Simulation summary

When Rb2MgSnSe4 [I-42m] is calculated with r2SCAN+SOC, the valence spin splitting is 0.00 meV and the conduction spin splitting is 0.00 meV. We ran r2SCAN+SOC on hexagonal BiK₂Cs₄As [P6̄m2] and found that its valence spin splitting is 17 meV, its valence spin splitting coefficient α is 0.20 eV Å and its conduction spin splitting is 0.00 meV.